Simulation summary

HSE06 run on Sn3GeO8 (Cm), neutral Ge_i center, 36-atom cell, from the pure elements (remark: doubtful: it includes the strain energy of another functional's geometry) finished: defect formation energy = 1.8 eV
PBEsol+DMFT run on FeNb2S6 (C2/m), sheet, 1 layer finished: largest lasting moment of a d shell in the paramagnet = 2.137 μB, largest instantaneous moment of a d shell = 2.425 μB
r²SCAN run on CoCu (R-3m), (0001) surface, 16.4 Å film finished: mean distance to the nearest neighbour = 2.450 Å, distance between the film's outermost nuclei = 14.35 Å, shortest distance between two atoms = 2.410 Å
WC run on Ir3Co (Pmmm), Ru_Co center, 25% Ru finished: density of states within about 0.4 eV of the Fermi level = 1.087 states/eV per atom, spin polarisation near the Fermi level = -2.37 %, net spin moment of the cell = 2.297 μB, largest spin moment on one atom = 1.097 μB
PET-OMat-S (machine-learned potential) run on Hf3PAs (Cmcm) (remark: doubtful: it relaxed to a cell whose proportions differ from the given one's by over 8%) finished: volume = 20 Å³ per atom
LDA run on HgZn7SeTe7 (Pm), Bi_Te center (site 3 of 7), 1 in 14 (remark: doubtful: it includes the strain energy of another functional's geometry) finished: substitution energy = 1.5 eV
r²SCAN run on TiIrGe (P-6m2), Sb_Ge center, 1 in 12 finished: density of states within about 0.4 eV of the Fermi level = 0.603 states/eV per atom
LDA run on FeCo4Ni4 (I4/mmm), (001) facet, 3.5 Å film finished: largest spin moment on one atom = 2.997 μB
HSE06 run on RbLiCl2 (Cmcm), (100) facet, 6.1 Å film finished: electron affinity = 1.4 eV
r²SCAN run on Si8C7Ge (Pmm2) finished: density of states within about 0.4 eV of the Fermi level = 0.062 states/eV per atom
HSE06 run on Nb2Cr3Co (R-3m), neutral Co_Nb center, 24-atom cell finished: density of states within about 0.4 eV of the Fermi level = 0.459 states/eV per atom, spin polarisation near the Fermi level = 4.02 %, net spin moment of the cell = 18.05 μB, largest spin moment on one atom = 2.256 μB
PBEsol run on Sc3SnO (P4/mbm) finished: volume = 17 Å³ per atom